DFT results

Within r2SCAN, the (11-20) surface plane of chromium ruthenium silicide (CrRu3Si2) (P-3m1) is found to have a surface energy of 2.33 J m-2.
Within r2SCAN, technetium germanide (Tc9Ge) (Amm2) is found to have a bulk modulus of 303 GPa.
Within r2SCAN, zinc blende CoN is found to have a magnetic moment per atom of 0.00 Bohr magnetons per atom.
Within r2SCAN, WNi3Cu2 (Amm2) is found to have a magnetic moment per atom of 0.00 Bohr magnetons per atom.
Within r2SCAN+rVV10, MgRu2Te5 (P21) is found to have a magnetic moment per atom of 0.00 Bohr magnetons per atom.
NiW2O6 (P1) was studied in r2SCAN+U, where its calculated bandgap equals 0.35 eV.
Within r2SCAN+rVV10, Sb2SiSe5 (P-1) is found to have a V/N of 30.1 Å^3/atom.
AlSbSiO6 (P3) was studied in r2SCAN, where its V/N equals 11.6 Å^3/atom.